First-principles data

tetragonal strontium titanium trioxide (space group I4/mcm), cadmium incorporated on the titanium sublattice, charge -1, spin 1/2, about C1 symmetry, nucleus: Cd with 6 O at 2.14 to 2.22 Å, part of the defect, 4.38 Å from the atom with the most spin; HSE06 (remark: this charge is never the stable one; some of the distortion may be the host's own; the isotropic part lacks core polarization); cadmium-111 principal hyperfine constant smallest in magnitude 27.2 MHz; cadmium-111 principal hyperfine constant of middle magnitude 78.3 MHz; principal component of the ¹¹¹Cd A tensor largest in absolute value 81.9 MHz